We ran r2SCAN+rVV10 on the (001) surface of Cs10Mg7Zn3As10 (P-4m2) and found that its electron affinity χ from a semilocal functional is 0.51 eV and its ionization energy (IE) calculated with a semilocal XC functional is 1.38 eV. When the (001) LiThB4C4 surface (#128) is calculated with RPBE, the adsorption energy of atomic carbon at the GGA-RPBE level is 3.00 eV. We ran HSE06, as a correction to r2SCAN+rVV10 on the (100) Cs2Lu4MgTe8 surface (#51) and found that its HSE06 ionization potential is 4.95 eV and its depth of the HSE06 conduction band edge below the vacuum level at the most stable surface is 3.26 eV. When Zn10PdO12 (C2/m) is calculated with HSE06, the net magnetization is 0.00 μB per atom.